[DFT (r2SCAN)] tungsten silicide (space group I4/mmm, #139), point defect B_i (remark: not checked against measurements; may not be converged with the cell's size): formation energy relative to the most stable B site in the extreme Si-rich limit, where a native defect has zero formation energy = 0.83 eV